Computed values

Within DFT-r2SCAN, TaNb6In (Pm-3) is found to have a lattice constant a of 5.290 Å. Within r2SCAN+D3(BJ), zinc on the tellurium site in h-GaTe (1/16 substitution) is found to have a lattice constant a of 4.064 Å, a lattice constant c of 16.92 Å, a mean distance from the doped site to its 3 nearest neighbours of 2.491 Å and a change in volume per atom of -0.736 %. Pt5Zn4Ga (P4/mmm) was studied in DFT-r2SCAN, where its lattice constant a equals 2.852 Å, its lattice constant c equals 17.54 Å, its density equals 15.21 g/cm³, its mean distance to the nearest neighbour equals 2.654 Å and its shortest distance between two atoms equals 2.651 Å. Aluminum on the zinc site in Mg3Zn2 (C2/m) (1/12 substitution) was studied in DFT-r2SCAN, where its lattice constant a equals 8.979 Å, its lattice constant b equals 5.533 Å, its lattice constant c equals 4.460 Å, its mean distance from the doped site to its 10 nearest neighbours equals 2.903 Å and its change in volume per atom equals 0.818 %. Within DFT-PBEsol, MnCoNi2 (I4/mmm) is found to have a lattice constant a of 3.458 Å, a lattice constant c of 7.111 Å, a density of 9.034 g/cm³, a mean distance to the nearest neighbour of 2.445 Å and a shortest distance between two atoms of 2.445 Å. Gold on the iron site (next to 4 Co and 4 Fe) in Fe7Co2 (P-3m1) (1/28 substitution) was studied in DFT-r2SCAN, where its lattice constant a equals 4.043 Å, its lattice constant c equals 7.443 Å, its mean distance from the doped site to its 8 nearest neighbours equals 2.550 Å and its change in volume per atom equals 1.814 %. Within DFT-r2SCAN, C14 Laves phase ScTc2 (P6_3/mmc) is found to have a lattice constant a of 5.217 Å and a lattice constant c of 8.542 Å. Experiment gives it a = 5.223, c = 8.571 Å (MgZn2 type (C14)). Tin on the indium site (4-fold site) in In2Te3 (P1) (1/14 substitution) was studied in r2SCAN+D3(BJ) (remark: doubtful), where its lattice constant a equals 4.237 Å, its lattice constant c equals 10.36 Å and its change in volume per atom equals -2.261 %. Germanium on the boron site in SrGa2B2O7 (R32) (1/8 substitution) was studied in DFT-HSE06, where its lattice constant a equals 4.983 Å, its lattice constant c equals 24.91 Å, its mean distance from the doped site to its 3 nearest neighbours equals 1.765 Å and its change in volume per atom equals 1.329 %. Sodium on the niobium site (5-fold site) in Ba2Nb5O9 (P4/mmm) (1/10 substitution) was studied in DFT-r2SCAN, where its lattice constant a equals 4.189 Å, its lattice constant c equals 12.32 Å, its mean distance from the doped site to its 5 nearest neighbours equals 2.172 Å and its change in volume per atom equals 1.126 %. Within DFT-r2SCAN, Li substituting for Zn in Sr2MgZn (P4/mmm) (25% Li) is found to have a lattice constant a of 3.999 Å, a lattice constant c of 8.415 Å, a mean distance from the doped site to its 8 nearest neighbours of 3.488 Å and a change in volume per atom of 2.171 %. Within DFT-r2SCAN, zirconium on the aluminum site in D03 Fe3Al (1/8 substitution) is found to have a lattice constant a of 5.836 Å, a mean distance from the doped site to its 8 nearest neighbours of 2.575 Å and a change in volume per atom of 2.632 %. CaYAuSeTe2 (Cmcm) was studied in DFT-r2SCAN, where its lattice constant a equals 4.262 Å, its lattice constant b equals 14.35 Å and its lattice constant c equals 10.74 Å. Zn substituting for Ni (site 1 of 5) in Fe5Pt4Ni7 (Pmmm) (7.14% Zn) was studied in DFT-PBEsol, where its lattice constant a equals 3.630 Å, its lattice constant b equals 3.678 Å, its lattice constant c equals 14.49 Å, its mean distance from the doped site to its 12 nearest neighbours equals 2.598 Å and its change in volume per atom equals 0.791 %. Nb substituting for Mo in W3Mo (C2/m) (1 in 8) was studied in DFT-r2SCAN, where its lattice constant a equals 10.50 Å, its lattice constant b equals 8.961 Å, its lattice constant c equals 2.747 Å, its mean distance from the doped site to its 8 nearest neighbours equals 2.760 Å and its change in volume per atom equals 0.388 %. Within DFT-r2SCAN, BaSn3O4 (P-62c) is found to have a lattice constant a of 7.704 Å and a lattice constant c of 6.072 Å. B6P5Sb (Cm) was studied in DFT-r2SCAN, where its lattice constant a equals 17.12 Å, its lattice constant b equals 3.290 Å and its lattice constant c equals 5.715 Å. MgAl2GeN4 (I-42m) was studied in DFT-r2SCAN, where its lattice constant a equals 4.501 Å and its lattice constant c equals 8.716 Å. Lithium on the titanium site in tetragonal SrTiO3 (1/8 substitution) was studied in DFT-r2SCAN, where its lattice constant a equals 5.532 Å, its lattice constant c equals 7.869 Å, its mean distance from the doped site to its 6 nearest neighbours equals 2.049 Å and its change in volume per atom equals 1.040 %. Within DFT-r2SCAN, Ta10Ga6C (P-31m) is found to have a lattice constant a of 7.685 Å and a lattice constant c of 5.253 Å. Within DFT-r2SCAN, WMnPd14 (P4/mmm) is found to have a lattice constant a of 5.538 Å and a lattice constant c of 7.764 Å. Within DFT-r2SCAN, cadmium on the lithium site (site 1 of 2) in Li2TaO3 (Fddd) (12.5% Cd doping) is found to have a lattice constant a of 6.372 Å, a lattice constant c of 17.67 Å, a mean distance from the doped site to its 6 nearest neighbours of 2.250 Å and a change in volume per atom of 4.467 %. Nitrogen on the carbon site (site 1 of 6) in TiHf4NbC6 (P3m1) (1/24 substitution) was studied in DFT-r2SCAN, where its lattice constant a equals 3.227 Å, its lattice constant c equals 15.78 Å, its mean distance from the doped site to its 6 nearest neighbours equals 2.308 Å and its change in volume per atom equals -0.285 %. Indium on the magnesium site in chalcopyrite MgGeP2 (1/10 substitution) was studied in DFT-r2SCAN, where its lattice constant a equals 5.755 Å, its lattice constant c equals 10.71 Å, its mean distance from the doped site to its 4 nearest neighbours equals 2.573 Å and its change in volume per atom equals 0.534 %. Within r2SCAN+rVV10, Sc substituting for Ti in TiSn3SSe7 (P3m1) (1 in 4) is found to have a lattice constant a of 3.763 Å, a lattice constant c of 24.44 Å, a mean distance from the doped site to its 6 nearest neighbours of 2.689 Å and a change in volume per atom of 0.181 %. Within DFT-r2SCAN, Cr substituting for V in V2W (Fd-3m) (1 in 16) is found to have a lattice constant a of 6.949 Å, a mean distance from the doped site to its 6 nearest neighbours of 2.425 Å and a change in volume per atom of -0.547 %. Within DFT-r2SCAN, Mn4CoAl5 (P4/mmm) is found to have a lattice constant a of 2.754 Å, a lattice constant c of 17.13 Å, a density of 5.286 g/cm³, a mean distance to the nearest neighbour of 2.574 Å and a shortest distance between two atoms of 2.430 Å. Iodine on the bromine site in Na3SmBr6 (R-3) (16.7% I doping) was studied in DFT-PBEsol, where its lattice constant a equals 7.431 Å, its lattice constant c equals 20.49 Å, its mean distance from the doped site to its 4 nearest neighbours equals 3.181 Å and its change in volume per atom equals 3.470 %. Within DFT-r2SCAN, Y3Fe4Si4 (I-43m) is found to have a lattice constant a of 7.076 Å. MgFeCr4O8 (Imm2) was studied in DFT-PBEsol, where its lattice constant a equals 5.898 Å, its lattice constant b equals 5.920 Å and its lattice constant c equals 8.120 Å. Within DFT-r2SCAN, gallium on the silicon site in Cs2SiH6 (Fm-3m) (1/8 substitution) is found to have a lattice constant a of 8.555 Å and a change in volume per atom of 1.132 %. Within DFT-r2SCAN, nickel on the vanadium site in zircon-type LuVO4 (I4_1/amd) (1/6 substitution) is found to have a lattice constant a of 7.006 Å, a lattice constant c of 6.226 Å, a mean distance from the doped site to its 4 nearest neighbours of 1.737 Å and a change in volume per atom of -0.089 %.